formula & space group & functional & result & experiment \\
\hline
DyCoIn$_{5}$ & P4/mmm, No. 123 & r2SCAN meta-GGA & density 8.62 g/cm³; energy above competing phases 0 meV/atom; states at Fermi level 0.33 per eV per atom & - \\
LiAlSi$_{2}$O$_{6}$ & C2/c, No. 15 & r2SCAN meta-GGA & density 3.17 g/cm³; energy above competing phases 7 meV/atom; cohesive energy 6.18 eV/atom & density 3.2 g/cm³ (α-spodumene, approximate value) \\
Lu$_{4}$Nb$_{2}$O$_{11}$ & R32, No. 155 & r2SCAN meta-GGA & density 7.31 g/cm³; energy above competing phases 149 meV/atom; cohesive energy 7.02 eV/atom & - \\
cubic double perovskite BYNO & - & r2SCAN meta-GGA & density 6.06 g/cm³; energy above competing phases -68 meV/atom; cohesive energy 6.56 eV/atom & density 6.11 g/cm³ \\